Simulation summary

Crystal & Case & Theory & Remark & O 1s XPS binding energy shift vs. the mean over O atoms in the defect-free film [eV] \\
\hline
amorphous InGaZnO4 & O atom (neighbours Ga at 1.81 Å (which has 4 O), Ga at 1.94 Å (5 O), In at 2.07 Å (5 O)), defect-free, quenched sample 6 & HSE06 ΔSCF on r2SCAN geometries & not checked against measurements; a learned potential made the glass & 0.34 \\